SrZn₂O₃ (Cmc2₁, no. 36) by the RPA on formation and cohesion (on r²SCAN's orbitals) => ACFDT-RPA formation energy -2.15 eV/atom, E_coh (RPA) 4.00 eV/atom
CoZn₃ (I4/mmm, no. 139) by the RPA on formation and cohesion (on r²SCAN's orbitals) (remark: from ferromagnetic hcp Co) => ACFDT-RPA formation energy 0.01 eV/atom
Cr3Si-type Mo₃Sn by the RPA on formation and cohesion (on r²SCAN's orbitals) (remark: from white Sn) => ACFDT-RPA formation energy -0.03 eV/atom
Ti₃Fe₂Be (P4/mmm, no. 123) by the RPA on formation and cohesion (on r²SCAN's orbitals) (remark: from hcp Ti) => ACFDT-RPA formation energy -0.313 eV/atom